Simulation summary

LiRh3 (Imm2) | r2SCAN with spin–orbit coupling + Boltzmann transport (remark: the same calculation in r2SCAN missed its lab check) | electron mean free path λ along a at 295 K, from the ρλ product and the phonon-limited resistivity 6.14 nm | electron mean free path in the b direction at 295 K, as the ρλ product over the electron-phonon resistivity 5.20 nm | λ_c at 295 K, electron mean free path from (ρλ)_c/ρ_ph,c 5.64 nm | current-weighted electron mean free path along the a axis at 295 K 6.84 nm | current-weighted electron mean free path along the b axis at 295 K 5.82 nm | λ_e along c (current-weighted, T = 295 K) 6.25 nm
LuAlSi (Cmcm) | r2SCAN + Boltzmann transport (remark: this method missed its lab check) | electron mean free path λ along a at 295 K, from the ρλ product and the phonon-limited resistivity 12.1 nm | electron mean free path in the b direction at 295 K, as the ρλ product over the electron-phonon resistivity 11.8 nm | λ_c at 295 K, electron mean free path from (ρλ)_c/ρ_ph,c 15.4 nm | current-weighted electron mean free path along the a axis at 295 K 13.7 nm | current-weighted electron mean free path along the b axis at 295 K 12.4 nm | λ_e along c (current-weighted, T = 295 K) 17.8 nm